DFT results

r2SCAN gives a free-standing 0.67 nm thick (100) film of NbP (I41md) (4 atomic layers, with 2.6 N atoms/nm² adsorbed in an ordered layer on the top face) (remark: not checked against measurements; magnetic here, unlike the bulk, perhaps spuriously) an adsorption energy per N atom relative to ½ N2 (negative = bound, no ZPE) of -1.59 eV.